Calculated properties

ErTiGe, thin (001)-oriented layer, thickness ≈ 8 Å, Y substituted for the outermost Er | HISS | electron work function 2.89 eV
Ru2Co (P-6m2), (11-20) surface, 7.9 Å film | DFT (r2SCAN) | electron work function 4.28 eV
TiIrAu, thin (100)-oriented layer, about 13 Å thick, orientation given in the ordered crystal's axes, with platinum in place of the outermost gold | DFT-LDA | electron work function 4.75 eV
CuZnBi(110) slab (F-43m, no. 216), 6.6 Å thick film | DFT (PBEsol) | electron work function 4.39 eV
Cu2Zn3(100) slab (Fdd2, no. 43), 4.3 Å thick film | DFT (PBEsol) | electron work function 4.63 eV
Cu2STe (P4mm, no. 99), two-dimensional crystal, 4 monolayers | rev-vdW-DF2 (remark: doubtful) | electron work function 6.28 eV
Ta6W5Mo(010) slab (Immm, no. 71), 6.8 Å thick film | HISS (remark: doubtful) | electron work function 5.08 eV
Ba2SrCa(110) slab (P4mm, no. 99), 6.8 Å thick film | WC | electron work function 1.05 eV